First-principles data

crystal; symmetry; system; theory; remark; result
orthorhombic Y2Zr3Al3; Amm2; -1% isotropic strain within the (010) plane; MACE-MPA-0 (machine-learned potential); doubtful: it relaxed to a cell whose proportions differ from the given one's by over 8%; volume 22 Å3/atom
rhombohedral Co3Au3O8; R32; -; GGA-PBE; -; "density of states N(E) averaged over approximately EF ± 0.4 eV 0.757 states/eV per atom; spin polarisation near the Fermi level -69.39 %; largest on-site spin moment 1.296 μB"
KCu2TaSe4; Ama2; +2% biaxial strain in the (010) plane; r²SCAN; -; theoretical VBM–CBM gap 2.0 eV
orthorhombic BaPbZr2O6; Amm2; -; GGA-PBEsol; doubtful; conduction-band effective mass 0.68 m_e